{"compound": "(111) face of bare platinum", "system": "ordered monolayer of the alkyne C14H26 (R-C≡CH → RCC* + ½ H2, R = dodecyl), grafting density 3.75 molecules/nm², 1 per simulation cell", "method": "r2SCAN+rVV10 on rev-vdW-DF2 geometries", "remark": "this kind of calculation missed its lab check; such changes were mostly too negative", "work-function modification Δϕ due to the coating [eV]": -2.38}
{"compound": "bare GaN(10-10)", "system": "ordered monolayer of the carboxylic acid C7H6O2 (R-COOH → RCOO* + H*, R = phenyl, H* on a surface anion), 4.06 molecules per nm², 2 per cell", "method": "r2SCAN+rVV10 on rev-vdW-DF2 geometries", "remark": "this kind of calculation missed its lab check; such changes were mostly too negative", "work function change upon coating (vacuum level shift, no band bending) [eV]": -1.26}
{"compound": "bare Re(0001)", "system": "ordered monolayer of the carboxylic acid C7H6O2 (R-COOH → RCOO* + ½ H2, R = phenyl), 5.08 molecules per nm², 2 per cell", "method": "r2SCAN+rVV10 on rev-vdW-DF2 geometries", "remark": "this kind of calculation missed its lab check; such changes were mostly too negative", "work-function modification Δϕ due to the coating [eV]": -2.05}
{"compound": "clean TiO₂ anatase (101)", "system": "ordered monolayer of the carboxylic acid C13H23F3O2 (R-COOH → RCOO* + H*, R = 12,12,12-trifluorododecyl, H* on a surface anion), grafting density 3.45 molecules/nm², 2 per simulation cell", "method": "BEEF-vdW on rev-vdW-DF2 geometries", "remark": "this kind of calculation missed its lab check; such changes were mostly too negative", "work function change upon coating (vacuum level shift, no band bending) [eV]": -0.26}
{"compound": "bare wurtzite ZnO(10-10)", "system": "ordered monolayer of the amine C6H7N (R-NH2 → RNH2*, R = phenyl), 3.98 molecules per nm², 2 per cell", "method": "r2SCAN+rVV10 on rev-vdW-DF2 geometries", "remark": "this kind of calculation missed its lab check; such changes were mostly too negative", "work function change upon coating (vacuum level shift, no band bending) [eV]": -1.90}
{"compound": "pristine RuAl(110)", "system": "ordered monolayer of the alcohol C12H26O (R-OH → RO* + ½ H2, R = dodecyl), grafting density 3.99 molecules/nm², 1 per simulation cell", "method": "rev-vdW-DF2", "remark": "this kind of calculation missed its lab check; r2SCAN+rVV10's magnetism here may be an artefact; such changes were mostly too negative", "work-function modification Δϕ due to the coating [eV]": -1.91}
{"compound": "β-Si₃N₄(0001) with OH at 6.0 × 10¹⁴ cm⁻² and NH at 6.0 × 10¹⁴ cm⁻²", "system": "ordered monolayer of the silanetriol C11H27NO3Si (O-H* + R-Si(OH)3 → O-Si(OH)2R* + H2O, R = 11-aminoundecyl), grafting density 4 molecules/nm², 2 per simulation cell", "method": "optB88-vdW on rev-vdW-DF2 geometries", "remark": "this kind of calculation missed its lab check; such changes were mostly too negative; the silanes aren't cross-linked", "work function change upon coating (vacuum level shift, no band bending) [eV]": -1.23}
{"compound": "(110) face of bare niobium", "system": "ordered monolayer of the phosphonic acid C6H7O3P (R-PO(OH)2 → RPO3H* + ½ H2, R = phenyl), grafting density 4.34 molecules/nm², 2 per simulation cell", "method": "r2SCAN+rVV10 on rev-vdW-DF2 geometries", "remark": "this kind of calculation missed its lab check; such changes were mostly too negative", "work-function modification Δϕ due to the coating [eV]": -2.68}
{"compound": "bare (010) facet of the β polymorph of Ga₂O₃", "system": "ordered monolayer of the phosphonic acid C8H19O3P (R-PO(OH)2 → RPO3H* + H*, R = octyl, H* on a surface anion), grafting density 1.46 molecules/nm², 1 per simulation cell", "method": "r2SCAN+rVV10 on rev-vdW-DF2 geometries", "remark": "this kind of calculation missed its lab check; such changes were mostly too negative; protons moved, so the layer isn't quite the equation's product", "work function change upon coating (vacuum level shift, no band bending) [eV]": -0.65}
{"compound": "bare Ru(0001)", "system": "ordered monolayer of the carboxylic acid C7HF5O2 (R-COOH → RCOO* + ½ H2, R = pentafluorophenyl), 2.65 molecules per nm², 1 per cell", "method": "r2SCAN+rVV10 on rev-vdW-DF2 geometries", "remark": "this kind of calculation missed its lab check; such changes were mostly too negative", "work-function modification Δϕ due to the coating [eV]": -0.14}
{"compound": "(110) face of bare tantalum", "system": "ordered monolayer of the alkyne C12H5F17 (R-C≡CH → RCC* + ½ H2, R = 1H,1H,2H,2H-perfluorodecyl), grafting density 3.72 molecules/nm², 2 per simulation cell", "method": "BEEF-vdW on rev-vdW-DF2 geometries", "remark": "this kind of calculation missed its lab check; such changes were mostly too negative", "work-function modification Δϕ due to the coating [eV]": 0.93}
{"compound": "unpassivated (110) face of rutile-structured SnO₂", "system": "ordered monolayer of the carboxylic acid C8H8O2 (R-COOH → RCOO* + H*, R = benzyl, H* on a surface anion), grafting density 4.66 molecules/nm², 2 per simulation cell", "method": "r2SCAN+rVV10 on rev-vdW-DF2 geometries", "remark": "this kind of calculation missed its lab check; sensitive to the slab's thickness; such changes were mostly too negative; not every molecule is bonded to the surface; protons moved, so the layer isn't quite the equation's product", "work function change upon coating (vacuum level shift, no band bending) [eV]": -1.96}